DFT results

With optB88-vdW//rev-vdW-DF2, we obtain for the reaction Al(EtCp)(CH3)2* → Al(EtCp)(CH3)* + CH3* on Al-terminated NiAl(100) (remark: the same calculation in rev-vdW-DF2 missed its lab check) a saddle-point energy with respect to the gaseous reactant of -2.47 eV.
Calculations on the reaction SiH3N(CH3)2* → N(CH3)2* + SiH3* on Ni-terminated δ-Ni2Si(100) (axes b < a < c) precovered with 5.7 Cl per nm² (1.05 nm² cell) with rev-vdW-DF2 (remark: this method missed its lab check on clean surfaces' barriers; the layer rearranges into a higher form than its reference, and a lower one may exist) yield a saddle-point energy with respect to the gaseous reactant of -1.00 eV and a ΔΔE_TS (covered − clean, each vs. gas phase) of 0.36 eV.
Calculations on the reaction AlH(CH3)2* → AlH(CH3)* + CH3* on Al-terminated RuAl(100) precovered with 13.0 F per nm² (1.07 nm² cell) with rev-vdW-DF2 (remark: this method missed its lab check on clean surfaces' barriers; the barrier may be too high, as the path starts above the reactants' lowest state; the saddle has no imaginary mode on a rigid slab; the surface itself rearranges; the layer rearranges into a higher form than its reference, and a lower one may exist; any barrier to entering the layer is left out; the saddle is mainly another motion than the bond's breaking) yield a saddle-point energy with respect to the gaseous reactant of -0.51 eV.
Calculations on the reaction SiCl4* → SiCl3* + Cl* on Ni/Si-terminated NiSi(111) precovered with 1.9 dmap per nm² (1.54 nm² cell, dmap: 1-dimethylamino-2-propoxide) with RPBE//rev-vdW-DF2 (remark: the layer has a lower arrangement that the search missed; DFT didn't follow the whole path) yield a saddle-point energy with respect to the gaseous reactant of 1.76 eV.
Calculations on the bond-breaking step RuCl4* → RuCl3* + Cl* on boron-precovered ruthenium (0001), 23.6 B nm⁻² (1.02 nm² cell) with r2SCAN+rVV10//rev-vdW-DF2 (remark: the same calculation in rev-vdW-DF2 missed its lab check on clean surfaces' barriers; the layer has a lower arrangement that the search missed; the barrier may be far too high, as the path may not begin at the reactant's lowest pose; the layer rearranges into a higher form than its reference, and a lower one may exist; the search may have missed a lower arrangement of the layer; may be bound too weakly, as this method favours another spin) yield a saddle-point energy with respect to the gaseous reactant of -4.21 eV and a ΔΔE_TS (covered − clean, each vs. gas phase) of 2.23 eV.
With RPBE//rev-vdW-DF2, we obtain for the reaction Cu(acac)2* → Cu(acac)* + acac* on the Al-terminated θ-CuAl2(001) surface predosed with 3.8 CH3 per nm² (1.83 nm² cell, acac: acetylacetonate) (remark: the surface itself rearranges; the search may have missed a lower arrangement of the layer) a saddle-point energy with respect to the gaseous reactant of -0.83 eV.
With optB88-vdW//rev-vdW-DF2, we obtain for the reaction Rh(CH2CHCHCH2)(Cp)* → Rh(CH2CHCHCH2)* + (Cp)* on Rh(111) precovered with 10.2 O per nm² (1.57 nm² cell) (remark: the same calculation in rev-vdW-DF2 missed its lab check on clean surfaces' barriers; the saddle has no imaginary mode on a rigid slab) a saddle-point energy with respect to the gaseous reactant of -1.49 eV and a ΔΔE_TS (covered − clean, each vs. gas phase) of 1.33 eV.
Calculations on the surface reaction AlF3_ad → AlF2_ad + F_ad on Al-terminated Al3Ta(110) in the presence of 8.6 coadsorbed C per nm² (1.4 nm² cell) with r2SCAN+rVV10//rev-vdW-DF2 (remark: the same calculation in rev-vdW-DF2 missed its lab check on clean surfaces' barriers; the layer has a lower arrangement that the search missed; the surface itself rearranges; counts from the reactant's rearranged layer; the top may be too high, as its layer is in a higher form than the reactant's; may include a further rebuilding of the surface; any barrier to entering the layer is left out) yield a saddle-point energy with respect to the gaseous reactant of -2.94 eV.